Calculated properties

optB88-vdW gives platinum (Pt) in #229 (remark: doubtful: the cell is unstable against strain in DFT) an elastic constant C11 of 179.8 GPa, an elastic constant C12 of 264.5 GPa and an elastic constant C44 of 142.8 GPa.

MS2 predicts that a sheet of GeBiSbSe4 (remark: doubtful) has an E_vac − E_CBM of 5.59 eV.

LMBJ predicts that K4Au2PBi in #38 (uniaxial [100] strain of +2%, laterally clamped) has an electron effective mass m* of 0.48 m_0.

r²SCAN-L predicts that Al2BN2As in #156 has a formation energy per atom of -0.71 eV per atom.